formula & symmetry & system & method & remark & result \\
\hline
dissociation of adsorbed CH2CCHC into adsorbed CHCCHC and H on Ir(111) & - & - & rev-vdW-DF2 & not checked against measurements & reaction energy with each species adsorbed separately 0.19 eV \\
amorphous In2O3 & - & In atom (bonded to 6 O; 3.25 Å from the defect) at interstitial H (charge +1; as a hydroxyl; nearest metals In at 2.6 Å, In at 2.6 Å, In at 2.9 Å, In at 3.0 Å and In at 3.2 Å) & LAK on r²SCAN geometries & such values missed their lab check, which had only other elements; a learned potential made the glass & ¹¹⁵In nuclear quadrupole coupling constant (C_Q) 255 MHz \\
MoO2Br2/Mo(321) adsorption system & - & - & rev-vdW-DF2 & this method missed its lab check on binding energies; some starts fell apart, so it may be short-lived & G_ads (harmonic), 10 Pa, 200 °C -5.04 eV; G_ads (harmonic), 10 Pa, 300 °C -4.75 eV; G_ads (harmonic), 10 Pa, 400 °C -4.46 eV \\
Co at the Σ5 (210)[001] symmetric tilt grain boundary in fcc Cu & - & substitutional (Cu replaced), solute loading 7.0 atoms per nm² & PBEsol & the solute's site lies off the boundary plane & magnetic moment at the Co solute site 1.46 μ_B \\
dissociation of gaseous InCl(OH2) into InCl and H2O & - & - & PBE0-D3(BJ)//ωB97X-D3(BJ) & not checked against measurements & bond dissociation energy (BDE) at 0 K 0.36 eV \\
gas-phase dissociative ionization e⁻ + GeMeCl2 → GeCl2 + CH3⁺ + 2 e⁻ & - & - & B2GP-PLYP-D3(BJ)//ωB97X-D3(BJ) & not checked against measurements & E_th (thermochemical, 0 K) 11.01 eV \\
amorphous InGaZnO4 with a low mass density of 4.75 g cm⁻³ & - & Ga atom (neighbours O at 1.95, 1.99 and 2.02 Å; H at 1.56 and 1.85 Å; nearest metal Ga at 2.94 Å; 1.56 Å from the defect) at an O vacancy holding two H (charge 0; as two H on metals; the missing O was bonded to 1 Ga and 2 Zn; nearest metals Ga at 1.8 Å, Zn at 2.0 Å, Zn at 2.8 Å, In at 2.9 Å and Ga at 3.7 Å) & r²SCAN & not checked against measurements; a learned potential made the glass; with the core hole its sign may differ & Ga 1s binding energy shift without final-state effects, relative to the Ga average in the defect-free film 0.19 eV; Ga 1s binding energy shift without final-state effects, relative to the same atom in the absence of the defect -0.20 eV \\
AlN(0001), with NH2 on three in four of the top Al atoms and NH3 on the rest, carrying the product of N-H* + RuO4 → N-RuO3(OH)* & - & reaction RuO3(OH)* + H2 → RuHO2(OH)2*, 1.00 nm² slab cell, gas phase at 10 Pa & transition-state theory on optB88-vdW//r²SCAN+rVV10 & not checked against measurements; other bonds change too; the polar slab has an unscreened field; the product can fall back, so it assumes a further step that takes 1 s; the reference surface relaxed to a lower form; the surface rearranged as it relaxed; with estimated vibrations & log10 of the net rate per site in s⁻¹ at 150 °C, for this reaction in the absence of competing ones -21.0; log10 of the net rate per site in s⁻¹ at 250 °C, for this reaction in the absence of competing ones -18.0; log10 of the net rate per site in s⁻¹ at 350 °C, for this reaction in the absence of competing ones -16.8; log10 of the net rate per site in s⁻¹ at 450 °C, for this reaction in the absence of competing ones -15.9 \\
zinc-blende GaAs & F-43m & H migration by the interstitial mechanism, path: the lowest for long-range travel, charge +1 & PBEsol & - & migration barrier 0.49 eV \\
polar orthorhombic ZrO2 & - & hydrogen atom occupying an oxygen lattice site (HO), lattice site of multiplicity 4 and Wyckoff letter a, bonded to 3 Zr and 1 O, bond lengths averaging 2.23 Å & r²SCAN & - & number of unpaired spins in charge state +1 0.0; number of unpaired spins in charge state 0 1; number of unpaired spins in charge state -1 0.0 \\
AlH(CH3)2* → AlH(CH3)* + CH3* on Al-terminated Al3Ti(110) & - & - & optB88-vdW//rev-vdW-DF2 & the same calculation in rev-vdW-DF2 missed its lab check; no saddle was found on the path; the top lies below the separated reactants or products & E_a along the proposed path (from the adsorbed reactant) 0.00 eV; barrier along the proposed path, relative to the gas-phase reactant -1.43 eV \\
Rh(110) with one top-layer Rh atom replaced by Sn & - & - & r²SCAN+rVV10 on rescaled rev-vdW-DF2 geometries & the same calculation in rev-vdW-DF2 missed its lab check on pure metals; reference state: run without spin, though it may be magnetic & segregation energy relative to the equivalent site 5.2 Å below the surface (negative if this site is favored) -1.79 eV \\